Simulation summary

With r²SCAN, we obtain for Fe5Pd (No. 164) a formation enthalpy of 0.06 eV per atom.
Calculations on SnPb2TeO4Br2 (No. 38) (ε_biax = +1.2% in the (100) plane) with r²SCAN yield a hole effective mass (harmonic mean over directions) of 1.273 m_0, an energy relative to the unstrained structure of 1.677 meV/atom and an average in-plane stress (σxx + σyy)/2 (tensile > 0) of 1.070 GPa.